Simulation summary

| Crystal | Space group | System | Method | Remark | Result |
|---|---|---|---|---|---|
| step HCOOH* + F* → HCOO* + HF* on Rh(111) with a preadsorbed F coverage of 9.9 nm⁻² | - | A = 1.01 nm² | rev-vdW-DF2 | not checked against measurements; an adsorbed state may be short-lived | ΔE of reaction with adsorbates at infinite separation -0.76 eV |
| InGaZnO4 | P2/m | Zn on Ga's site next to a vacancy of Ga, with its cations ordered, net spin 3 μB at charge +1 and 2 μB at charge 0, in a metastable form at charge +1 | HSE | the same atoms are lower as another defect; such values missed their lab check | luminescence band width at 0 K for capture of an electron by the defect with charge +1 0.48 eV |
| (101) face of alpha-cristobalite SiO2 carrying 4.9 hydroxyls per square nanometre as single silanols | - | C atom (in C10H10O3Y; bonded to H, O and 2 C; one of 2 alike) of the adsorbed product of the step O-Y(C5H5)2* + O3 → O-Y(C5H5)(C5H5O3)* (earlier: YCp3 binds at O-H and loses Cp as CpH), surface concentration Γ = 0.61 nm⁻² | r2SCAN ΔSCF on r2SCAN+rVV10 geometries | not checked against measurements; the product may have lower forms | core-level C 1s binding-energy shift (relative to C bonded to H, 2 C and Y in gaseous YCp3) 2.05 eV; initial-state part of the C 1s shift (relative to C bonded to H, 2 C and Y in gaseous YCp3) 2.30 eV; final-state (screening) part of the C 1s shift (relative to C bonded to H, 2 C and Y in gaseous YCp3) -0.25 eV |
| adsorbed NF3 on clean Cu2O(111) | - | non-dissociative adsorption, θ = 0.81 nm⁻² | ωB97M-V//r2SCAN+rVV10 | not checked against measurements; at best metastable, as a reacted form is lower in r2SCAN+rVV10 | energy of adsorption, negative when adsorption is favorable -0.56 eV |
| single Rh_Si defect 2.7 Å beneath the Si-terminated IrSi(011) surface | - | indices refer to a cell with b < a < c | r2SCAN+rVV10 on rescaled rev-vdW-DF2 geometries | the same calculation in rev-vdW-DF2 missed its lab check on pure metals; a whole plane shifted sideways, so it may depend on the slab's size | E_f(Rh_Si) with respect to solid Rh and Si 3.54 eV |
| Ir(111) (clean) | - | band of the C-C stretch of CH3 bonded to C (2 modes per cell) at the reacting site after the step ZnEt2 → ZnEt* + Et*, simulation cell of 1.0 nm² | r2SCAN+rVV10 | the product may have lower forms | avg. bond length (stretching bonds) 1.519 Å |
| Pt(CH3)3Cp adsorbed on Si-terminated PtSi(011) (axes b < a < c) precovered with 5.7 Cl per nm² | - | 1.58 nm² cell | rev-vdW-DF2 | this method missed its lab check on clean surfaces | formation energy (against Pt(CH3)3Cp(g)) -0.43 eV |
| diamond cubic Si | Fd-3m | Zn on Si's site next to interstitial Co, charge 0, spin 1/2, about Cs symmetry, nucleus: Zn with 4 Si at 2.29 to 2.60 Å and 1 Co at 2.40 Å, part of the defect, 2.4 Å from the atom with the most spin | PBEsol on HSE06 geometries | the ground state is unsure; may be spin-contaminated | atomic spin population (Voronoi partitioning) 0.047 electrons |
| single Mo adatom on Al(111) with 0.25 ML Sn substituted into the top layer | - | - | transition-state theory on RPBE | not checked against measurements; the adatom is metastable, as it's lower once it enters or rearranges the surface; the adatom is partly embedded, or the surface buckles under it; the added element's arrangement is assumed; the prefactor is assumed, and may be tenfold off | rate per path of the adatom exchange mechanism with a surface-layer atom at 25 °C 150000 s⁻¹; rate per path of the adatom exchange mechanism with a surface-layer atom at 100 °C 6.5e+06 s⁻¹; rate per path of the adatom exchange mechanism with a surface-layer atom at 250 °C 5e+08 s⁻¹; rate per path of the adatom exchange mechanism with a surface-layer atom at 400 °C 6e+09 s⁻¹ |
| the reaction Co(iPr-amd)2* + H* → Co(iPr-amd)* + HiPr-amd* on Co/Si-terminated CoSi(100) precovered with 10.2 H per nm² | - | 1.56 nm² cell, HiPr-amd: N,N'-diisopropylacetamidine, iPr-amd: N,N'-diisopropylacetamidinate | harmonic transition-state theory on RPBE//rev-vdW-DF2 | close to its periodic image, so may depend on the cell's size; the barrier may be far too high, as the path may not begin at the reactant's lowest pose; may be too fast, as any rise to the separated fragments isn't counted | log10 of the forward rate coefficient in s⁻¹ per surface site at 200 °C, for unit coverages of the reactants -0.4; log10 of the forward rate coefficient in s⁻¹ per surface site at 300 °C, for unit coverages of the reactants 2.1; log10 of the forward rate coefficient in s⁻¹ per surface site at 400 °C, for unit coverages of the reactants 3.9 |
| gas-phase ligand exchange Rh(CH2CHCH2)3 + Al(N(CH3)2)3 → Rh(CH2CHCH2)2(N(CH3)2) + Al(CH2CHCH2)(N(CH3)2)2 | - | - | PW6B95-D3(BJ)//ωB97X-D3(BJ) | not checked against measurements | molar reaction enthalpy Δ_rH at T = 298 K 151.3 kJ/mol |
| substitutional C on the Si site near the SiO2/4H-SiC(11-20) interface | - | interface 1, depth 6.8 Å on the 4H-SiC side | HSE | one site in one model; shallow levels aren't counted | q (stable for all E_F in the 4H-SiC gap) 0.00 e |
| bare GaN(10-10) | - | C atom (in C6H16NSi; bonded to 3 H and C; C-C 1.53 Å) of reacted SiH3(NiPr2) (split into C6H16NSi (on Ga and N) and H (on Ga)), coverage 1.01 per nm² | r2SCAN on r2SCAN+rVV10 geometries | other products may be lower | Q_Bader of C (ground state) -0.02 e; Bader charge on core-ionised C, counting the hole's positive charge -1.12 e; change in adsorbate Bader electron population from the ground state to the core-hole state (overestimates electron transfer) 0.15 |
| GaF3(01-12) at its fivefold site | - | ligand transfer F* + Al(C2H5)3 → C2H5* + AlF(C2H5)2, which hands C2H5 to a top Ga atom (originally bonded to 5 F), 2.01 nm² cell | HSE06-D3(BJ)//r2SCAN+rVV10 | not checked against measurements | reactant adsorption energy before reaction (negative means binding) -2.65 eV; reaction energy from the separated reactants to the separated products -0.62 eV; reaction energy from the separated reactants to the adsorbed products, before desorption -2.54 eV; desorption energy of the volatile product 1.92 eV; ΔE_rxn (separated reactants → separated products, lowest-energy surface configuration found) -0.75 eV |
| molybdenum disilicide (MoSi2) | I4/mmm, No. 139 | cleavage along a (001) plane doped with Ru at Mo sites, C11b structure, Ru sheet of 2.44 nm⁻² or 1 per 4 primitive surface cells, uncharged cell, fracture plane between atomic layers spaced 1.33 Å, Si outermost on each face | PBEsol on rescaled r2SCAN geometries | not checked against measurements | W_sep(with Ru) − W_sep(pure) per Ru atom for rigid cleavage -0.76 eV; maximum traction under rigid separation (estimated at the r2SCAN peak-traction opening) 34.8 GPa; relative change in maximum cleavage stress with respect to the pristine crystal, estimated at the separation where the r²SCAN traction peaks -3.0 % |
| gaseous ReMe3 | - | name: trimethylrhenium | binary-encounter-Bethe (BEB) theory on G0W0 levels//ωB97X-D3(BJ) | not checked against measurements | electron-impact total ionization cross section (TICS) at 8 eV 0.513 Å²; electron-impact total ionization cross section (TICS) at 10 eV 1.51 Å²; electron-impact total ionization cross section (TICS) at 12 eV 2.69 Å²; electron-impact total ionization cross section (TICS) at 15 eV 4.94 Å²; electron-impact total ionization cross section (TICS) at 20 eV 9.08 Å²; electron-impact total ionization cross section (TICS) at 30 eV 14.3 Å² |